compound & case & method & remark & result \\
\hline
Σ33 (441)[1-10] symmetric tilt grain boundary in CsCl-type RuAl & - & LAK + Landauer transport & the same calculation in r2SCAN missed its lab check on pure metals' clean boundaries & RA product 0.856 fΩ m²; ⟨R⟩, average electron reflection probability 53.9 %; Landauer G/A 0.6302 ×10¹⁵ S/m² \\
Σ33 (118)[1-10] symmetric tilt grain boundary in bcc Mo & - & PBEsol + Landauer transport & the same calculation in r2SCAN missed its lab check; may not be converged & RA product 0.694 fΩ m²; ⟨R⟩, average electron reflection probability 47.0 %; Landauer G/A 0.6776 ×10¹⁵ S/m² \\
Σ29 (730)[001] symmetric tilt grain boundary in rock-salt TiN & - & r²SCAN + Landauer transport & this method missed its lab check on pure metals' clean boundaries; may not be converged & RA product 1.66 fΩ m²; ⟨R⟩, average electron reflection probability 66.8 %; Landauer G/A 0.4019 ×10¹⁵ S/m² \\
interface between fcc Cu(111) and Pt2Si(112) (space group I4/mmm) & listed bottom to top, common cell with 16:4 surface unit cells, peak strain 2.4%, successive crystals' close-packed directions rotated 10° & PBEsol + Landauer transport & the same calculation in r2SCAN missed its lab check on sharp joins of pure metals; an idealized interface & RA product 1.04 fΩ m²; mean electron reflection probability for incidence from the lower Cu 57.7 %; mean interface reflection probability for electrons from the upper Pt2Si 39.7 %; Landauer G/A 0.4706 ×10¹⁵ S/m² \\
Σ9 CSL boundary in fcc Ir (asymmetric tilt, (771)/(-5-57) planes, [1-10] axis) & - & LAK + Landauer transport & the same calculation in r2SCAN missed its lab check & RA product 0.628 fΩ m²; mean electron reflectivity seen from the (771) grain 55.7 %; mean electron reflectivity seen from the (-5-57) grain 53.8 %; Landauer G/A 0.8721 ×10¹⁵ S/m² \\
asymmetric 35.4° Σ27 (1 -4 1)/(-11 -4 5) CSL boundary containing Al in place of Ni in CsCl-type NiAl & lowest-energy of the configurations sampled, 7.66 antisite atoms nm⁻² & PBEsol + Landauer transport & the same calculation in r2SCAN missed its lab check on pure metals' clean boundaries; may depend on the cell's size & RA product 1.16 fΩ m²; mean electron reflectivity seen from the (1 -4 1) grain 53.6 %; mean electron reflectivity seen from the (-11 -4 5) grain 54.7 %; Landauer G/A 0.4674 ×10¹⁵ S/m² \\
symmetric tilt grain boundary (111)[1-10] of C11b-type MoSi2 & - & LAK + Landauer transport & the same calculation in r2SCAN missed its lab check on pure metals' clean boundaries; sensitive to the cell, as the crystal has few channels & RA product 14.9 fΩ m²; ⟨R⟩, average electron reflection probability 62.1 %; Landauer G/A 0.04176 ×10¹⁵ S/m² \\
Σ9 (7 7 10)/(-1 -1 14)[1-10] asymmetric tilt grain boundary in bcc W & - & PBEsol + Landauer transport & the same calculation in r2SCAN missed its lab check & RA product 1.58 fΩ m²; mean electron reflectivity seen from the (7 7 10) grain 59.1 %; mean electron reflectivity seen from the (-1 -1 14) grain 60.7 %; Landauer G/A 0.3788 ×10¹⁵ S/m² \\
W2N (fcc metal with ordered N in half of its octahedral holes)(001) / fcc Ir(111) junction & listed bottom to top, common cell with 5:15 surface unit cells, peak strain 2.1%, successive crystals' close-packed directions rotated 4° & PBEsol + Landauer transport & the same calculation in r2SCAN missed its lab check on sharp joins of pure metals; an idealized interface; may not be converged; a lower structure may exist & RA product 2.25 fΩ m²; average reflection probability for electrons incident from the lower W2N 56.8 %; mean electron reflectance for downward incidence from the upper Ir 84.0 %; Landauer G/A 0.3127 ×10¹⁵ S/m² \\
(10-13) twin–matrix interface in TaN (structure type WC) & - & LAK + Landauer transport & the same calculation in r2SCAN missed its lab check on pure metals' clean boundaries; sensitive to the cell, as the crystal has few channels & RA product 106 fΩ m²; ⟨R⟩, average electron reflection probability 67.5 %; Landauer G/A 0.006377 ×10¹⁵ S/m² \\
the asymmetric 61° grain boundary (1 -1 0 1)/(8 -3 -5 -7) in hcp Ru & - & PBEsol + Landauer transport & the same calculation in r2SCAN missed its lab check; a form of nearly equal energy has another resistance & RA product 0.761 fΩ m²; mean electron reflectivity seen from the (1 -1 0 1) grain 54.9 %; mean electron reflectivity seen from the (8 -3 -5 -7) grain 55.8 %; Landauer G/A 0.7279 ×10¹⁵ S/m² \\
Σ9 (221)[1-10] symmetric tilt grain boundary in fluorite NiSi2 & - & LAK + Landauer transport & the same calculation in r2SCAN missed its lab check on pure metals' clean boundaries & RA product 2.66 fΩ m²; ⟨R⟩, average electron reflection probability 59.0 %; Landauer G/A 0.2223 ×10¹⁵ S/m² \\